- amorphous In-Ga-Zn oxide (In:Ga:Zn = 3:1:1), Ga atom (neighbours O at 1.88, 1.92, 1.96 and 1.97 Å; H at 1.86 Å; nearest metal In at 3.01 Å; 1.86 Å from the defect) at an O vacancy holding one H (charge +1; as H on metal; the missing O was bonded to 3 In and 1 Ga; nearest metals Ga at 2.0 Å, In at 2.3 Å, In at 2.4 Å, In at 2.5 Å and In at 2.9 Å): r²SCAN (remark: not checked against measurements; a learned potential made the glass; without the cell's charged background, about 0.2 eV higher per unit of positive charge; with the core hole its sign may differ) initial-state Ga 1s core-level binding energy shift relative to the Ga average in the defect-free film 0.47 eV, initial-state contribution to the Ga 1s binding energy shift, referenced to the same atom with no defect present 0.38 eV